First-principles data

According to PET-MAD-S 1.6 (machine-learned potential), Sn substituting for Al (site 2 of 3) in ReAl6 (space group Cmcm) (1 in 24) has a substitution energy of 1.00 eV.